Calculated properties

RPBE on rescaled rev-vdW-DF2 geometries run on single Rh_Si defect 3.1 Å beneath the Si-terminated (111) surface of C54-TiSi2, lattice parameters a < b < c (remark: the same calculation in rev-vdW-DF2 missed its lab check on pure metals; the clean surface is partly reconstructed) finished: substitution energy (Rh taken from solid Rh, Si returned to solid Si) = 0.10 eV, segregation energy (from the like site 4.4 Å deep, negative if this site is favored) = -0.29 eV